At the DFT (PBEsol) level, GeSi4C5 (#156) (biaxial ε∥ = +0.5%, (0001) plane) shows an εzz (z normal to the (0001) plane) of -0.108 %.